Computed values

Compound, Symmetry, Case, Theory, Remark, Computed HOMO-LUMO gap [eV]
Ca2RuAgO6, R3, "K_Ca (site 1 of 2), 1 in 14", HISS, "doubtful: the run may have ended in a false, metastable or unconverged electronic or spin state", 0.000